Formula, Theory, Remark, Reaction enthalpy at 298 K [kJ/mol], Reaction entropy at 298 K and 1 bar [J/(mol K)]
gas-phase reaction Sr(NMe2)2 → SrH(NMe2) + MeN=CH2, PBE0-D3(BJ), not checked against measurements, 171.6, 171